We ran rVV10 on MoVS₃Se in #1 and found that its calculated E_gap is 0.00 eV.
When yttrium pyrogermanate in #12 ((001) in-plane biaxial strain of +1%) is calculated with DD-RSH-CAM, the calculated lowest direct band-gap energy E_dir is 7.854 eV.
We ran r²SCAN on Al₅P₃AsSb in #160 and found that its mass per unit volume is 3.115 g/cm3, its mean nearest-neighbor separation is 2.413 Å, its cell parameter a is 3.996 Å, its c-axis lattice parameter is 49.10 Å and its average distance from the Al site to its 4 nearest neighbors is 2.452 Å.
We ran HSE on Al₂Ag₄TiSc in #123 and found that its calculated E_gap is 0.00 eV.